PtSeTe (P3m1), point defect Fe_Pt (site 2 of 4), dopant: Fe, 6.25%
functional: rVV10
density of states within about 0.4 eV of the Fermi level: 0.406 states/eV per atom
spin polarisation near the Fermi level: -7.76 %
net spin moment of the cell: 0.688 μB
largest spin moment on one atom: 0.779 μB

YTl2InBr6 (R3)
functional: PBEsol
computed widest gap near the Fermi level: 2.826 eV
computed gap between filled and empty levels: 2.826 eV

Cu2ZnSiSe4 (Pmn21), Bi substituting for Se (site 3 of 3), 1 in 16
functional: DSH
remark: doubtful
computed widest gap near the Fermi level: 1.018 eV
lab value: undoped Cu2ZnSiSe4 (wurtz-stannite, Pmn21): band gap = 2.2 eV (indirect, E parallel to c, extrapolated to 0 K)

Ge3N4 (P31c), point defect Nb_Ge (site 2 of 2), 1 out of 12
functional: r2SCAN+D3(BJ)
substitution energy: -0.04 eV

Ta5GaB2 (Fmmm), point defect N_B, 1 out of 8
functional: optB86b-vdW
density of states within about 0.4 eV of the Fermi level: 0.432 states/eV per atom

beta-LaYbS3, point defect Sr_La, 1 out of 6
functional: r2SCAN
lattice constant a: 3.964 Å
lattice constant b: 12.65 Å
lattice constant c: 9.594 Å
mean distance from the doped site to its 8 nearest neighbours: 3.112 Å
change in volume per atom: 0.110 %

Sr2MnTeO6 (I4/m)
functional: PBEsol
remark: not the ground state
net magnetic moment: 0.50 μB per atom

MgSnSi2O6 (C2/c)
functional: r2SCAN
computed widest gap near the Fermi level: 3.616 eV
computed gap between filled and empty levels: 3.616 eV

Gd2Pd4SiGe3 (Amm2)
functional: HSE06
volume: 18.1 Å³ per atom

FeNi2, slab cut parallel to the (001) plane, film thickness ~9 Å
functional: EV93
density of states within about 0.2 eV of the Fermi level: 0.867 states/eV per atom
spin polarisation near the Fermi level: -62.50 %
largest spin moment on one atom: 3.040 μB

In5AlPSb5 (P1), neutral In vacancy (site 5 of 5), 36-atom cell, from the pure elements
functional: r2SCAN+D3(BJ)
remark: doubtful
formation energy: 2.35 eV

Ti8TaWCo6 (I4/mmm)
functional: HSE06
computed band gap: 0.00 eV